| formula | theory | remark | result |
|---|---|---|---|
| orthorhombic InOF(101) covered by cubic InAs(110) | r²SCAN+rVV10 with HSE06 band edges | - | ΔE$_v$ (film relative to the substrate) 3.12 eV; ΔE$_c$ (film relative to the substrate) 0.27 eV |
| R-3m Bi2GeTe4(0001) on Pnma SrV2O6(100) | r²SCAN+rVV10 with HSE06 band edges | - | ΔE$_v$ (film relative to the substrate) 3.53 eV |
| rhombohedral CuInO$_2$(11$\bar{2}$0) covered by orthorhombic GeSe(100) | r²SCAN+rVV10 with HSE06 band edges | - | ΔE$_v$ (film relative to the substrate) 0.63 eV; ΔE$_c$ (film relative to the substrate) 0.28 eV |
| MoIr–3C-SiC(001) interface | DFT-r2SCAN | - | interface energy 1.83 J m⁻² |
| MoIr–ZnO(000$\bar{1}$) interface | r²SCAN with HSE06 band edges | this method failed its lab check | n-type Schottky barrier 0.28 eV; p-type Schottky barrier 2.22 eV |
| Bi(0001) bonded to TaN-ended TaN(11$\bar{2}$1) (ε-TaN structure) | r²SCAN+rVV10 | - | ideal work of separation (W$_{sep}$) 1.64 J m⁻²; work of adhesion W$_{ad}$ (at most 2γ_metal) 0.62 J m⁻²; contact angle 0 degrees; equilibrium interfacial distance d$_0$ 1.97 Å |
| Cmc21 Si2N2O(110) on R-3c CaCO3(10-14) | r²SCAN+rVV10 with HSE06 band edges | - | ΔE$_v$ (film relative to the substrate) 1.18 eV; ΔE$_c$ (film relative to the substrate) 0.70 eV |
| bilayer Mn2Ga2S5 | r²SCAN+rVV10 | - | out-of-plane interlayer stiffness 44.1 GPa/nm; tangential interface stiffness (K$_t$) 12.3 GPa/nm; interlayer distance between facing atomic planes 3.168 Å |